Computed values

At the PBE+D3(BJ) level, ReSnS2Se2 in No. 156 shows a calculated band-gap energy of 0.00 eV.